With r²SCAN+rVV10, we obtain for the reaction Al-O + H2 → Al-H + H-O of one molecule with one Al-O bond in glassy LaAlO3 (at one typical 1.78 Å bond of the attacked AlO4 unit, leaving O shared by 2 Al and 1 La, its other bonds at 114° and 122° to this one) (remark: a learned potential made the glass) a calculated Eg(Γ) before the molecule arrives of 3.95 eV, a calculated Eg(Γ) of the cell in the reactant complex of 3.97 eV, a calculated zone-centre energy gap of the cell at the reaction's saddle point of 3.97 eV and a calculated cell bandgap at the Γ point after the reaction of 3.92 eV.

With r²SCAN on HSE06 geometries, we obtain for the V_Mg–Sc_Mg center in MgO (space group No. 225) (charge +2, spin 3/2, about C2v symmetry, nucleus: Mg with 6 O at 2.03 to 2.20 Å, 4.78 Å from the atom with the most spin, mean of 2 alike) (remark: the isotropic part lacks core polarization) a ²⁵Mg isotropic hyperfine coupling constant of 1.19 MHz and a ²⁵Mg axial hyperfine parameter b (A∥ = a + 2b) of -0.19 MHz.

Calculations on the band of the symmetric Si-Cl stretch of Cl bonded to Si (the 2nd highest in wavenumber of 3 such; one mode per cell) at the reacting site before the step O-Si(SiCl3)Cl2* + H2O → O-Si(SiCl3)Cl(OH)* + HCl (earlier: Si2Cl6 binds at O-H and loses Cl as HCl; SiCl3 = trichlorosilyl) on InGaZnO4 (amorphous, surface OH: 6.9 nm⁻²) (cell area 1.2 nm²) with DFT-PBEsol (remark: not checked against measurements; one small patch, and a learned potential made the glass) yield an out-of-plane IR intensity per cell of 17 km/mol.

With HSE06+D3(BJ)//r²SCAN+rVV10, we obtain for Mn_6 on unpassivated Si(100) p(2×2) (buckled-dimer reconstruction) (unreacted with the surface) (remark: the same calculation in r2SCAN+rVV10 missed its lab check; an atom lies within the surface; the program warned about an electronic state; the flat form isn't level) an energy change on going from the flat-lying to the heaped or upright form of 0.78 eV.